Simulation summary

We ran LDA on Nb2W2S5Te2Se (space group Pm) (remark: doubtful: the average over energy may be far from the value at the Fermi level itself, and can even change the other way) and found that its density of states within about 0.4 eV of the Fermi level is 0.369 states/eV per atom. We ran PBEsol on the niobium nickel silicide NbNiSi (space group F-43m) and found that its lattice constant a is 5.614 Å. We ran PBEsol on fcc calcium(110) (space group Fm-3m) (thickness t = 5.9 Å) and found that its density of states within about 0.2 eV of the Fermi level is 1.559 states/eV per atom. When LiAgSnSbAs (space group Pmm2) is calculated with r2SCAN (remark: doubtful: it includes the strain energy of another functional's geometry), the energy of mixing from LiAgSnSb2 and LiAgSnAs2 in the P-4m2 structure is 13.08 meV/atom. When a two-dimensional crystal of lead selenide (space group Cmcm) (layer count 3) is calculated with HSE06@PBE, the ionization energy is 4.77 eV. We ran HSE06@PBE on Mg2SnSiN4(100) (space group I-4) (thickness t = 4.7 Å) and found that its electron affinity is 3.51 eV. When a neutral missing Ge atom (site 3 of 3) in CaGe2O5 (space group P-1) (32-atom host supercell, chemical potentials taken from the elemental phases) is calculated with PBE, the defect formation energy is 10.81 eV. We ran PBEsol on NiCo2SiGe (space group P3m1) and found that its volume is 12.0 Å³/atom. When tetragonal zirconium oxysulfide (space group P4/nmm) is calculated with PBE, the lattice constant a is 3.610 Å and the lattice constant c is 6.392 Å. We ran PET-OMat-S (machine-learned potential) on rhodium ditelluride(100) (space group Pnnm) (thickness t = 13.5 Å) and found that its surface energy is 0.74 J/m2. When rutile titanium dioxide(101) (thickness t = 9.9 Å) is calculated with SevenNet-l3i5 (machine-learned potential), the surface energy is 0.86 J/m2. As measured, TiO2 (rutile, P42/mnm) has a mean surface energy of 2.2 J/m² (surface enthalpy). We ran PBEsol on the sodium lithium chloride NaLi3Cl4 (space group Pm-3m) and found that its shear modulus (Hill average) is 20.48 GPa, its Young's modulus (Hill average) is 51.02 GPa, its highest zone-centre vibration of the computed cell is 283.6 cm⁻¹, its energy of mixing from LiCl and NaCl in the Fm-3m structure is 34.30 meV/atom, its Poisson's ratio (Hill average) is 0.245 and its longitudinal speed of sound in a polycrystal is 5.319 km/s. When a two-dimensional crystal of CuC2N2S2 (space group P-1) (layer number N = 1) is calculated with MACE-MPA-0 (machine-learned potential) (remark: not the ground state; doubtful: it includes the strain energy of another functional's geometry), the energy of formation is 0.17 eV/atom. We ran r2SCAN on a neutral missing F atom (site 3 of 3) in magnesium iron fluoride Mg3FeF8 (space group Cmmm) (calculated in a cell of 24 atoms) and found that its calculated gap between filled and empty levels is 0.083 eV. We ran GFN1-xTB (tight binding) on Sn5GeSi2 (space group I-42m) and found that its volume is 29.1 Å³/atom. When LiSbTe2(11-20) (space group R-3m) (thickness t = 4.3 Å) is calculated with PBE+D3(BJ), the ionization energy is 4.38 eV. When the (100) surface of Sc5InN6 (space group C2/m) (6.8 Å film) is calculated with LDA, the surface energy is 1.62 J/m2. We ran PBEsol on Ga2Al3PAs4 (space group I-4m2) and found that its hole mass (harmonic mean over directions) is 0.193 m_e, its shear modulus (Hill average) is 42.14 GPa, its Young's modulus (Hill average) is 106.3 GPa, its elastic constant C11 is 139.0 GPa and its elastic constant C12 is 29.22 GPa. We ran PBEsol on Al replacing Si in wurtzite silicon carbide (12.5% Al-doped, under -0.5% (0001) epitaxial strain) (remark: doubtful) and found that its net spin moment of the cell is 0.240 μB and its largest spin moment on one atom is 0.033 μB. We ran MACE-MPA-0 (machine-learned potential) on the magnesium zinc cadmium oxide Mg2Zn3CdO6 (space group Cm) and found that its volume is 13.0 Å³/atom. When the (0001) surface of silver copper oxide AgCu3O2 (space group R-3m) (thickness t = 6.1 Å) is calculated with HSE06, the calculated band gap is 2.20 eV. We ran WC on the (11-20) surface of TiTaC2 (space group R-3m) (6.2 Å film) and found that its work function is 3.87 eV. We ran revTPSS on silicon(110) (film thickness: 9.6 Å, termination: H) (remark: doubtful: it includes the strain energy of another functional's geometry) and found that its surface energy relative to the bulk and H2 molecules is 0.090 J/m². We ran PBEsol on Si replacing P in AlBP2 (space group P-4m2) (1 of 16 replaced) and found that its substitution energy is 1.41 eV. We ran PBE on Ni3AgCu2Sn2 (space group Cmmm) and found that its energy of formation is -0.03 eV/atom. We ran LDA on Si2CGe (space group I-42d) and found that its energy of formation is 0.12 eV/atom. When a neutral P vacancy (site 1 of 3) in In6P5As (space group C222) (24-atom cell, from the pure elements) is calculated with LDA (remark: doubtful: it includes the strain energy of another functional's geometry), the defect formation energy is 2.62 eV. We ran revPBE on a neutral Nb-on-W antisite in NbWSe2Te2 (space group P3m1) (24-atom cell) (remark: doubtful) and found that its density of states within about 0.4 eV of the Fermi level is 0.588 states/eV per atom. When a neutral O vacancy in NbO (space group Pm-3m) (24-atom cell) is calculated with PBE, the density of states within about 0.4 eV of the Fermi level is 0.413 states/eV per atom. When a neutral Hf-on-Zr antisite in Hf2Zr2CN3 (space group R-3m) (calculated in a cell of 32 atoms) is calculated with PBE, the density of states within about 0.4 eV of the Fermi level is 0.290 states/eV per atom. We ran PBEsol+D3(BJ) on a neutral P-on-Zn antisite in zinc tin phosphide (space group P-4m2) (calculated in a cell of 32 atoms) and found that its calculated gap between filled and empty levels is 0.000 eV. We ran PBE on the (100) surface of PtGe2 (space group Pnnm) (8.6 Å film) and found that its work function is 4.78 eV.